crystal & system & method & calculated band-gap energy [eV] & observed \\
\hline
karelianite (O3V2) & shear strain of +2.25% between the [0001] and [11-20] directions & GGA-PBEsol & 0.00 & unstrained O3V2 (phase not stated): band gap 0.6 eV (approximate, insulating phase below about 150 K) \\